First-principles data

Compound, Space group, Case, Theory, Remark, Surface energy [J/m2]
AgBi2Te4 (silver bismuth telluride), C2/m, (100) face, r²SCAN+rVV10, -, 0.26
Ni-Pt compound Ni13Pt11, I4/mmm, (103) face, DFT (r2SCAN), -, 1.79
MgNi2O3(O2), Cmcm, (041) surface, DFT (r2SCAN), -, 0.54
ZrC53, F-43m, (110) surface, DFT (r2SCAN), -, 2.59
Al3 Be2 Li3 S10 Zn2(110) slab, Pna2_1, -, DFT (r2SCAN), -, 0.52
LiSrAs (lithium strontium arsenide), P-6m2, (10-12) face, r²SCAN+rVV10, may be polar, 0.81
Al2 Ge2 O7(-143) slab, P-1, -, DFT (r2SCAN), -, 1.46
Al2 Ca3 Li2 Mg2 N6(100) slab, P2_1/c, -, r²SCAN+rVV10, -, 1.66
Cs2NaYBr6 (cesium sodium yttrium bromide), R-3m, (02-21) face, DFT (r2SCAN), -, 0.17
trizinc diborate (Zn3(BO3)2), R-3c, (01-15) face, DFT (r2SCAN), -, 0.70
Ni3Ga2Si3 (nickel gallium silicide), R-3m, "(10-14) face, spin polarization neglected", DFT (r2SCAN), -, 1.22
Cs3 N8 Si2 W2(112) slab, I-42d, -, DFT (r2SCAN), -, 0.88